DFT results

- Hf2TiAgN (space group P4/mmm): r²SCAN mean Bader charge (Hf) 1.44 e, mean Bader charge (Ti) 1.15 e, mean Bader charge (Ag) -1.89 e, mean Bader charge (N) -2.13 e
- Ti2VCo3 (space group P-3m1): r²SCAN mean Bader charge (Ti) 1.34 e, mean Bader charge (V) 0.80 e, mean Bader charge (Co) -1.16 e